Crystal & Space group & System & Method & Remark & Result \\
\hline
the reactant complex of the gas-phase protolysis InCl3 + (CH3)3CNH2 → In((CH3)3CNH)Cl2 + HCl & - & singlet & PW6B95-D3(BJ)//ωB97X-D3(BJ) & not checked against measurements & enthalpy change from the free reactants at 298 K -135.2 kJ mol⁻¹ \\
MoN & Pnma, no. 62 & vacancy-mediated rhodium diffusion, replacing molybdenum, paired with a molybdenum vacancy, with b < c < a & RPBE on r2SCAN geometries & not checked against measurements; the perfect host can distort, which makes this less sure; activation energies built on it missed their lab check & migration barrier Em (∥ [010]) 2.63 eV; in-plane (100) migration barrier, upper bound 2.93 eV; Em (3D), upper bound 2.93 eV; highest saddle-point energy for solute jumps, relative to the most stable solute–vacancy pair 1.49 eV \\
reaction Al(C2H5)2(hfac)* → Al(C2H5)(hfac)* + C2H5* on Al/Cu-terminated θ-CuAl2(101) & - & hfac: hexafluoroacetylacetonate & RPBE//rev-vdW-DF2 & an earlier saddle may be higher; further bonds break past the saddle & saddle-point energy with respect to the gaseous reactant 0.56 eV \\
amorphous phase of InGaZnO4 (3 K/ps quench) & - & O atom (bonded to 1 In and 2 Ga; 3.45 Å from the defect) at interstitial H (charge -1; as a hydroxyl; nearest metals Zn at 2.5 Å, In at 2.5 Å, Zn at 2.5 Å, In at 2.6 Å and Zn at 2.6 Å) & r2SCAN & not checked against measurements; a learned potential made the glass; it may ionize in a larger cell; metals trap two of the electrons, and in HSE06 such forms are almost never as stable as charge +1; includes a lasting rearrangement of the glass; without the cell's charged background, about 0.2 eV higher per unit of positive charge; with the core hole its sign may differ & O 1s BE shift (initial state only) vs. mean O BE of the defect-free film 0.21 eV; initial-state oxygen 1s core-electron binding energy minus that of the same atom without the defect -0.29 eV \\
a-In–Ga–Zn–O with cation ratio In:Ga:Zn = 1:3:2 & - & In atom (bonded to 5 O and 1 H; to 5 O without the defect; 2.10 Å from the defect) at interstitial H (charge -1; as H on metal; nearest metals Ga at 1.8 Å, In at 2.1 Å, Ga at 2.5 Å, Zn at 2.6 Å and Ga at 2.6 Å) & HSE06 on r2SCAN geometries & such values missed their lab check, which had only other elements; a learned potential made the glass; usually not the lowest form at this charge & ¹¹⁵In quadrupolar coupling constant C_Q 295 MHz \\
amorphous Ga2O3 & - & O atom (neighbours Ga at 1.91 Å (which has 5 O), Ga at 1.93 Å (5 O), Ga at 1.94 Å (5 O)), defect-free, quenched sample 5, 1 eV broadening, energy scale calibrated to ZnO's measured peak & LAK with a full core hole on r2SCAN geometries & such values missed their lab check; a learned potential made the glass & oxygen K-edge XAS onset (0.25 Mb cross-section threshold) 532.47 eV; O K-edge XAS centroid (528–548 eV) 539.08 eV; O K-edge NEXAFS peak position (1st of 4) 534.5 eV; O K-edge photoabsorption peak location (no. 2 of 4) 540.2 eV; O K-edge XANES peak position (peak 3 of 4) 542.3 eV; X-ray absorption peak energy Ep (O K edge, 4th of 4 peaks) 547.0 eV \\
SiO2 on Si(001) & - & added C atom (bonded to 3 H at 1.09 Å and 1 Si at 1.83 Å; 2.7 Å into the amorphous SiO2 from the interface) at a Si dangling bond (backed by three O) with added CH3 (charge 0; 2.8 Å into the amorphous SiO2 from the interface) in a stack & HSE06 & one small model of the interface & ground-state intrinsic atomic orbital charge q_IAO of C -0.88 e \\
O_i point defect near the interface of a-Al2O3 on a-InGaZn4O7 & - & 6.7 Å from interface 1 on the amorphous InGaZn4O7 side, 2 O neighbours at q = +2, 1 Ga, 1 In and 2 Zn neighbours at q = -2 & HSE06 & one site in one model; a metastable level; the glass itself may hold the carrier; this method missed its lab check; includes rebonding & vertical defect level above the valence band edge of amorphous InGaZn4O7, charge state +1 to 0 2.69 eV; lattice relaxation energy following the vertical +1 → 0 transition 1.85 eV; ΔQ (+1/0) 15.6 amu^½ Å \\
aqueous one-electron couple [TiOCl2(OH)(H2O)2]⁻ + e⁻ ⇌ [TiCl2(OH)3(H2O)]²⁻ & - & - & ωB97M-V/SMD//B3LYP-D4 with 12 explicit outer waters & the method's mean absolute error on like measurements is 0.19 V & standard electrode potential vs SHE -0.50 V \\
a-Ga-Zn-O (cation ratio Ga:Zn = 5:1) & - & O atom (neighbours Ga at 1.87 Å (which has 5 O), Ga at 1.89 Å (6 O), Ga at 1.99 Å (4 O); 3.58 Å from the defect) at interstitial H (charge -1; as H on metal; nearest metals Ga at 1.6 Å, Zn at 2.0 Å, Ga at 3.1 Å, Zn at 3.1 Å and Zn at 3.2 Å) & r2SCAN & such values missed their lab check; a learned potential made the glass; usually not the lowest form at this charge; includes a lasting rearrangement of the glass & nuclear quadrupole coupling constant C_Q of ¹⁷O 4.12 MHz; electric field gradient asymmetry parameter 0.57 \\
an O dangling bond (backed by one Si) with added H near the interface of SiO2 on 3C-SiC(001) & - & 3.6 Å into the amorphous SiO2 from interface 1 & r2SCAN & one site in one model; its depth differs with its charge; a lower structure may be missing; the same calculation in HSE06 missed its lab check & binding energy (positive if bound) relative to interstitial H 4.9 Å into the amorphous SiO2 (Fermi level at mid-gap of 3C-SiC) 3.94 eV; binding energy (positive if bound) relative to interstitial H 4.9 Å into the amorphous SiO2 (Fermi level at the CBM of 3C-SiC) 3.94 eV \\
MoCl5(a) → MoCl4(a) + Cl(a) on the Mo(321) surface with a preadsorbed hydrogen density of 10.8 atoms/nm² & - & surface cell area 1.11 nm² & rev-vdW-DF2 & this method missed its lab check on clean surfaces' barriers; the saddle has no imaginary mode on a rigid slab; the layer rearranges into a higher form than its reference, and a lower one may exist; any barrier to entering the layer is left out; further bonds break past the saddle & saddle-point energy with respect to the gaseous reactant -5.18 eV \\
RuO4 on α-cristobalite SiO2 (101) with 4.9 F per square nanometre & - & molecularly adsorbed at 0.61 per nm² & RPA@PBEsol//r2SCAN+rVV10 & not checked against measurements & electronic adsorption energy ΔE_ads, exothermic negative -0.27 eV \\
unsupported 6-cation-layer ZrO2 (101) slab cleaved from the tetragonal P42/nmc phase & - & clean film indexed on a 3.6 × 3.6 × 5.2 Å cell, 1 Ce_Zr per 45 Å² surface supercell, dopants at the slab centre & r2SCAN+rVV10 & not checked against measurements & mean effective coordination number (ECoN) of Ce 7.7; mean Ce bond distance 2.303 Å; average Bader effective charge of Ce 2.40 e; bond-vector change averaged over bonds far from the dopants 0.05 Å \\
an extra K atom in amorphous Ru70Ta30 & - & relaxed from the largest voids, mean over sites & RPBE on r2SCAN geometries & the same calculation in r2SCAN missed its lab check; a learned potential made the glass; other atoms move most in some hops; single hops understate the barrier to diffusion & lowest single-hop migration barrier 1.69 eV \\
the gas-phase protolysis MoI4 + H2O2 → Mo(OOH)I3 + HI & - & - & ωB97X-D3(BJ) & - & Mo-O bond length in the first product (bond formed by the reaction) 1.88 Å; first-product Mayer bond order for the newly created Mo–O bond 1.22; Mo Hirshfeld charge (first product) 0.45 e; length of the newly formed H–I bond in the second product 1.61 Å; H–I Mayer bond order in the second product (new bond) 0.99 \\
a-In–Ga–Zn–O with cation ratio In:Ga:Zn = 2:1:3 & - & In atom (bonded to 6 O; 3.65 Å from the defect) at an O vacancy holding one H (charge +1; as H on metal; the missing O was bonded to 4 In; nearest metals In at 2.1 Å, In at 2.2 Å, In at 2.4 Å, In at 2.7 Å and Zn at 3.0 Å) & HSE06 on r2SCAN geometries & such values missed their lab check, which had only other elements; a learned potential made the glass & ¹¹⁵In quadrupolar coupling constant C_Q 243 MHz \\
MgO & - & Cu(Mg) center, charge 0, spin 1/2, about D4h symmetry, nucleus: Cu with 6 O at 2.03 to 2.16 Å, part of the defect and with the most spin & PBEsol on HSE06 geometries & transition-metal guests' couplings missed their lab check; much of the isotropic part may be the PAW potential's error; the orbital term is left out, and may be large & ⁶³Cu isotropic hyperfine constant -174 MHz \\
AlN & - & (V(Al) + Si(Al)) complex, μ_tot(q = +2) = 2 μB, μ_tot(q = +1) = 3 μB, q = +2 in a metastable atomic configuration & DD-r2SCAN & may be a broken-symmetry spin state; the spin is unsure; the pair isn't bound at some charges; such values missed their lab check & vertical PL energy, conduction band electron captured by the defect at q = +2 5.11 eV; E_abs for hole photoemission to the valence band from q = +2 (vertical) 1.54 eV \\
o-HfO2 & Pca21, no. 29 & (Y(Hf) + C(O)) complex, C1-symmetric defect at the 3-fold O site, q = +1 & PBEsol at r2SCAN's lattice & - & average C–O bond length over 2 bonds to the defect C 1.501 Å \\
GaAs & - & Ir(i) center, charge +2, spin 1/2, about Cs symmetry, nucleus: Ga with 1 Ir at 2.43 Å, 3 As at 2.66 to 2.74 Å and 3 Ga at 2.67 to 2.70 Å, part of the defect, 2.43 Å from the atom with the most spin & DD-PBE0 on HSE06 geometries & - & ∫(ρ↑ − ρ↓) dV over the atom's Voronoi cell 0.003 electrons \\
initially bare ZrN(100), after adsorbing 28.6 F per nm² & - & 0.84 nm² cell & r2SCAN+rVV10 & a rebuilt layer, which a real surface needn't reach; its electronic state is in doubt; the slab may be too thin & number of back bonds broken in the simulation cell 28 \\
SnS-type monolayer of PbGeTe2 (Ge and Te above, Pb and Te below) & - & zero-polarization structure, full cell relaxation & r2SCAN & not checked against measurements & energy relative to the polar phase 119.68 meV per 4-atom cell \\
a-In-Ga-O (cation ratio In:Ga = 2:1) & - & In atom (bonded to 5 O at 2.11 to 2.28 Å), quenched sample no. 4, free of defects & HSE06 on r2SCAN geometries & such values missed their lab check, which had only other elements; a learned potential made the glass & ¹¹⁵In quadrupolar coupling constant C_Q 213 MHz \\